clean W(110) surface, reaction MoO2Br2 → MoO2Br* + Br* at a full inhibitor layer of (dimethylamino)trimethylsilane (bound by SiMe3(NMe2) → SiC5H14N* + ½ H2; 2.0 per nm²), less one molecule per cell,, A = 1.48 nm² per cell
functional: r²SCAN+rVV10
remark: not checked against measurements
ETS relative to the separated reactants: -5.31 eV
change in transition-state energy due to the inhibitor (inhibited − uninhibited, most favorable site on each): 0.24 eV
reaction energy from the separated reactants to the adsorbed products: -5.70 eV

bare TiN(100) slab, reaction [C4H9S]* + Mo(CO)6 → [C4H9S]Mo(CO)5* + CO at a full inhibitor layer of butanethiol (bound by BuSH → C4H9S* + ½ H2; 5.6 per nm²), less one molecule per cell,, A = 1.78 nm² per cell
functional: optB88-vdW//r²SCAN+rVV10
remark: not checked against measurements; an unconfirmed saddle; the reference layer relaxed to a lower form
ETS relative to the separated reactants: 2.14 eV
activation barrier relative to the adsorbed state: 2.70 eV

amorphous HfO2 with 6.7 OH per nm², reaction GaCl3 → GaCl2* + Cl* at a full inhibitor layer of aniline (bound by aniline + OH* → C6H6N* + H2O; 4.2 per nm²), less one molecule per cell,, 1.19 nm² cell
functional: ωB97M-V//r²SCAN+rVV10
remark: not checked against measurements; one patch of a glass that a learned potential made
ETS relative to the separated reactants: -0.92 eV
activation barrier relative to the adsorbed state: 0.25 eV
change in transition-state energy due to the inhibitor (inhibited − uninhibited, most favorable site on each): 0.80 eV

amorphous SiO2 with 4.1 OH per nm², reaction O-H* + Ru(EtCp)2 → O-Ru(EtCp)* + EtCpH (Ru(EtCp)2 = bis(ethylcyclopentadienyl)ruthenium) at a full inhibitor layer of benzoic acid (bound by PhCOOH + OH* → C7H5O2* + H2O; 3.4 per nm²), less one molecule per cell,, 1.45 nm² cell
functional: rev-vdW-DF2//r²SCAN+rVV10
remark: not checked against measurements; one patch of a glass that a learned potential made; the slab has a lower form
ETS relative to the separated reactants: 2.63 eV
activation barrier relative to the adsorbed state: 3.77 eV
reaction energy from the separated reactants to the adsorbed products: 1.99 eV
overall energy change of reaction from isolated reactants to isolated products: 2.37 eV